Computed values

r2SCAN+D3(BJ)-ATM predicts that a (110) slab of Al2NP (space group Pmc2_1, #26) (film thickness 12.0 Å) has a surface energy of 1.09 J m-2.
HSEsol predicts that a (10-10) slab of Sc2Pd3Al (space group P-3m1, #164) (film thickness 7.8 Å) (remark: doubtful: it includes the strain energy of another functional's geometry) has a surface energy of 1.61 J m-2.